Computed values

Compound & Symmetry & Case & expt. & Method & Remark & ΔH_f [eV/atom] \\
\hline
PbHg5S2Se4 & Cm, #8 & - & - & DFT (PBEsol) & - & -0.19 \\
YInGaN3 & Imm2, #44 & - & - & PET-MAD-S 1.6 (machine-learned potential) & - & -0.64 \\
Zn6Se5Te & R3, #146 & - & - & DFT-LDA & - & -0.60 \\
AuInClBr & Amm2, #38 & - & - & rev-vdW-DF2 & - & -0.53 \\
SnGeTe2 & P4/mmm & - & - & rSCAN & - & -0.09 \\
CaCu2S2 & I4/mmm, #139 & - & - & PET-OMat-S (machine-learned potential) & - & -0.85 \\
Cd3HgS4 & P3m1, #156 & - & - & DFT (PBE) & doubtful: it includes the strain energy of another functional's geometry & -0.54 \\
magnesium phosphide & Pn-3m, #224 & - & Mg3P2 (Ia-3): formation enthalpy -464.42 kJ/mol (298 K) & rSCAN & doubtful: it includes the strain energy of another functional's geometry & -0.64 \\
Cu6Sb3As & R-3m, #166 & - & - & r2SCAN meta-GGA & - & 0.21 \\
HfPtS4 & P2/m, #10 & - & - & rev-vdW-DF2 & - & -1.02 \\
In8P3As5 & Amm2 & Amm2 order with 42% unlike pairs & - & WC & doubtful: it includes the strain energy of another functional's geometry & -0.19 \\
GeSc2Se2Te2 & I-4m2, #119 & - & - & AM05 & doubtful: it includes the strain energy of another functional's geometry & -0.96 \\
TlAlBi2 & P4/mmm & - & - & PET-MAD-S 1.6 (machine-learned potential) & - & 0.17 \\
PtIr3Ge2Si2 & Amm2, #38 & - & - & r²SCAN+rVV10 & doubtful: it includes the strain energy of another functional's geometry & -0.31 \\
HfPtSe4 & P2/m, #10 & - & - & PBE+D3(BJ) & - & -0.76 \\
CdHg3Zn2S6 & P3m1, #156 & - & - & DFT (PBEsol) & - & -0.43 \\